| Crystal | Symmetry | Case | Theory | Remark | Result |
|---|---|---|---|---|---|
| PbTe3 | P4/nmm | (100) surface, 11.2 Å film | HSE12 | - | work function Φ 4.46 eV |
| Mg3Y3IrZn2 | P-62m | (10-10) surface, 18.5 Å film | r²SCAN+SOC | - | work function Φ 3.02 eV |
| monoclinic Cu4Sr4Si7Ge | Cm | - | DFT (r2SCAN) | - | calculated energy gap 0.00 eV |
| monoclinic CoFeTe4 | P2/m | sheet, 2L | rVV10 | - | density of states within about 0.2 eV of the Fermi energy 0.805 states/eV per atom; spin polarisation in the vicinity of the Fermi level -40.17 %; largest single-site spin moment (m_max) 1.611 μ_B |
| orthorhombic Al3AgAsPTe2 | I212121 | - | DFT (r2SCAN) | - | average volume per atom 25.9 Å³/atom |
| Sr3Fe3Si2SbO14 | P321 | Zn substituting for Fe, 1 in 6 | DFT (r2SCAN) | not the ground state; doubtful: two programs disagree under PBEsol | energy of substitution 1.28 eV |
| Fe5GaAl4 | P4/mmm | (110) surface, 4.0 Å film | DFT (PBEsol) | - | work function Φ 4.50 eV |
| monoclinic Mg4Te3S | Cm | - | DFT (PBEsol) | - | direction-averaged optical dielectric constant 5.382; long-wavelength index of refraction (isotropic average) 2.320 |
| monoclinic SnZrSr2O6 | P21/c | - | HISS | - | calculated minimum vertical band gap 7.042 eV |
| orthorhombic SnCoTi (100) | Pnma | 12.4 Å thick layer | DFT (r2SCAN) | - | density of states within about 0.2 eV of the Fermi energy 0.572 states/eV per atom |
| In2TeMoO8 | Cmmm | (010) surface, 6.9 Å film | mBEEF | doubtful: it includes the strain energy of another functional's geometry | specific surface energy 0.18 J/m^2 |
| orthorhombic InSc7N8 | Pmmm | Si-on-N substitution (site 2 of 5), on 1 of 16 sublattice sites | r²SCAN+D3(BJ)-ATM | doubtful | net magnetic moment of the simulation cell (spin only) 0.375 μ_B; largest single-site spin moment (m_max) 0.110 μ_B |